| Crystal | Space group | Theory | ΔE_f [eV atom⁻¹] |
|---|---|---|---|
| Sm3Ga5TiO14 | P3 | DFT (r2SCAN) | -2.83 |
| Mg2Ni2In | P4/mbm | DFT (r2SCAN) | -0.13 |
| Cs4TeS5 | Pmc2_1 | r2SCAN+rVV10 | -1.01 |
| WReTe2 | P-4m2 | r2SCAN+rVV10 | 0.35 |